Calculated properties

Cd3 Mg3 S1 Se5 (P3m1, No. 156) was studied in DFT (PBEsol), where its formation energy equals -0.91 eV per atom.